Q: What does PBEsol give for Ba2TaSnO6 [P4/mmm] (+1.2% (001) biaxial strain)?
A: The total energy per atom referenced to zero strain is 3.947 meV atom⁻¹ and the mean in-plane stress (negative in compression) is 3.806 GPa.

Q: What does PBE+D3(BJ) give for SiS2-type beryllium bromide (+1.5% strain applied along the [001] axis)?
A: The total energy per atom referenced to zero strain is 0.790 meV atom⁻¹ and the stress along the uniaxial loading direction (positive for tension) is 0.720 GPa.

Task: estimate the PBE result for Mg4SeTe3 [P3m1] (-0.75% (0001) biaxial strain).
Answer: total energy per atom referenced to zero strain 0.715 meV atom⁻¹ and mean in-plane stress (negative in compression) -0.472 GPa

Q: What does MACE-MPA-0 (machine-learned potential) give for aluminum arsenide (-0.75% strain applied along the [111] axis)?
A: The total energy per atom referenced to zero strain is 0.505 meV atom⁻¹ and the stress along the uniaxial loading direction (positive for tension) is -0.921 GPa.

Q: What does PBEsol give for Sr2MgGe2O7 [P-421m] (-0.5% uniaxial strain along [001])?
A: The total energy per atom referenced to zero strain is 0.169 meV atom⁻¹ and the stress along the uniaxial loading direction (positive for tension) is -0.545 GPa.

Task: estimate the PBEsol result for Pd3Cu [Cmmm] (+1.6% (001) biaxial strain) (remark: doubtful).
Answer: total energy per atom referenced to zero strain 6.666 meV atom⁻¹

Task: estimate the PBEsol result for GeSiSb2O [Cc] (+2% uniaxial strain along [001], other dimensions held).
Answer: total energy per atom referenced to zero strain 1.251 meV atom⁻¹ and stress along the uniaxial loading direction (positive for tension) 0.915 GPa

Q: What does MEAM (force field) give for L12 MnNi3 [Pm-3m] (+1% (111) biaxial strain)?
A: The total energy per atom referenced to zero strain is 2.204 meV atom⁻¹ and the mean in-plane stress (negative in compression) is 3.052 GPa.

Q: What does PET-OMat-S (machine-learned potential) give for Co2Cu [P-3m1] (+1.5% (0001) biaxial strain)?
A: The total energy per atom referenced to zero strain is 5.704 meV atom⁻¹ and the mean in-plane stress (negative in compression) is 5.287 GPa.

Task: estimate the MACE-MPA-0 (machine-learned potential) result for CoNi3Cu2Sn2 [Pm] (+2.4% (010) biaxial strain).
Answer: total energy per atom referenced to zero strain 10.23 meV atom⁻¹ and mean in-plane stress (negative in compression) 4.791 GPa

Q: What does non-SCC DFTB (tight binding) give for quartz (silica) [P3221] (ε = +2% along [0001], all other strain components zero)?
A: The total energy per atom referenced to zero strain is 1.064 meV atom⁻¹ and the stress along the uniaxial loading direction (positive for tension) is 1.373 GPa.

Task: estimate the PBEsol result for Pb3ZrTi2O9 [Pmm2] (-3% (010) biaxial strain).
Answer: total energy per atom referenced to zero strain 16.11 meV atom⁻¹ and mean in-plane stress (negative in compression) -6.650 GPa

Task: estimate the MACE-MPA-0 (machine-learned potential) result for BeZn3Te4 [Cm] (+1% strain applied along the [001] axis).
Answer: total energy per atom referenced to zero strain 0.546 meV atom⁻¹ and stress along the uniaxial loading direction (positive for tension) 0.626 GPa

Task: estimate the PET-OMat-S (machine-learned potential) result for Ta2AsP [Imm2] (-3% biaxial strain in the (001) plane, other dimensions held).
Answer: total energy per atom referenced to zero strain 48.18 meV atom⁻¹ and mean in-plane stress (negative in compression) -16.52 GPa

Task: estimate the PET-MAD-S 1.6 (machine-learned potential) result for a 2D form of In2SeS (biaxial in-plane strain ε = -1.2%).
Answer: total energy per atom referenced to zero strain 2.468 meV atom⁻¹ and mean in-plane 2D stress (positive = tensile) -1.006 N/m

Task: estimate the PET-OMat-S (machine-learned potential) result for C14 Laves phase NbFe2 [P63/mmc] (+2% (0001) biaxial strain).
Answer: total energy per atom referenced to zero strain 6.711 meV atom⁻¹ and mean in-plane stress (negative in compression) 4.234 GPa

Task: estimate the GFN1-xTB (tight binding) result for Ge5Sn3 [P3m1] (-3% biaxial strain in the (11-20) plane, other dimensions held).
Answer: total energy per atom referenced to zero strain 24.36 meV atom⁻¹ and mean in-plane stress (negative in compression) -5.044 GPa

Task: estimate the PBE result for rock-salt barium telluride (+2.4% strain applied along the [001] axis).
Answer: total energy per atom referenced to zero strain 4.599 meV atom⁻¹ and stress along the uniaxial loading direction (positive for tension) 1.321 GPa

Task: estimate the GFN1-xTB (tight binding) result for Pb7SeTe6 [C2/m] (+1.6% (001) biaxial strain, out-of-plane dimension fixed).
Answer: total energy per atom referenced to zero strain 9.909 meV atom⁻¹ and mean in-plane stress (negative in compression) 3.252 GPa

Task: estimate the rigid-ion Morse (force field) result for Ba2ZrSnO6 [P4/mmm] (+1.2% (001) biaxial strain).
Answer: total energy per atom referenced to zero strain 4.456 meV atom⁻¹ and mean in-plane stress (negative in compression) 4.018 GPa

Q: What does LDA give for zinc metasilicate [R32] (+2.4% strain applied along the [0001] axis)?
A: The total energy per atom referenced to zero strain is 6.183 meV atom⁻¹ and the stress along the uniaxial loading direction (positive for tension) is 9.501 GPa.

Task: estimate the MACE-MPA-0 (machine-learned potential) result for V6OsGe [Pm-3] (+1.5% uniaxial strain along [110]).
Answer: total energy per atom referenced to zero strain 2.102 meV atom⁻¹ and stress along the uniaxial loading direction (positive for tension) 3.362 GPa

Q: What does PBEsol give for wurtzite cadmium sulfide (ε = +2.4% along [0001], all other strain components zero)?
A: The total energy per atom referenced to zero strain is 4.158 meV atom⁻¹ and the stress along the uniaxial loading direction (positive for tension) is 2.233 GPa.

Task: estimate the MACE-MPA-0 (machine-learned potential) result for CoNi3GeSi3 [Pm] (+2% (001) biaxial strain, out-of-plane dimension fixed).
Answer: total energy per atom referenced to zero strain 10.92 meV atom⁻¹ and mean in-plane stress (negative in compression) 6.706 GPa